{"compound": "MgLaCu2Zn2", "space_group": "P-3m1", "system": "on the lattice of MgLaAu2Zn2", "method": "DFT (PBEsol)", "lowest optical-branch frequency at the BZ center (negative for an imaginary mode) [cm-1]": 72.11}
{"compound": "AgNiTi4", "space_group": "P4/mmm", "method": "DFT (r2SCAN)", "lowest optical-branch frequency at the BZ center (negative for an imaginary mode) [cm-1]": 95.71}
{"compound": "tellurium(IV) oxide", "space_group": "Fdd2", "method": "DFT (r2SCAN)", "lowest optical-branch frequency at the BZ center (negative for an imaginary mode) [cm-1]": 143.8, "lattice thermal conductivity at 300 K, averaged over x, y and z [W m⁻¹ K⁻¹]": 7.169, "orientation-averaged phonon thermal conductivity at 300 K for isotopically pure material [W m⁻¹ K⁻¹]": 7.232, "experiment": "TeO2 (paratellurite, P41212): thermal conductivity = 3 W/(m K) (single crystal)"}
{"compound": "PbH2CdO2Cl2", "space_group": "P3m1", "method": "DFT (r2SCAN)", "lowest optical-branch frequency at the BZ center (negative for an imaginary mode) [cm-1]": 37.80}